Task: estimate the PET-OMAD-S (machine-learned potential) result for WO3 (Pm-3m).
Answer: modulus of rigidity (Hill average) 125.0 GPa, Hill-averaged Young's modulus 318.3 GPa, ΔE relative to P6/mmm -3.35 meV/atom, Hill-averaged Poisson ratio 0.273, vL (polycrystal) 7.574 km/s and aggregate shear-wave velocity VS 4.231 km/s

Q: What does PET-OMat-S (machine-learned potential) give for W2ZnCdO8 (P2, #3)?
A: The modulus of rigidity (Hill average) is 41.43 GPa, the Hill-averaged Young's modulus is 111.7 GPa, the Hill-averaged Poisson ratio is 0.347, the vL (polycrystal) is 4.864 km/s, the aggregate shear-wave velocity VS is 2.351 km/s and the θD from elastic constants is 339.6 K.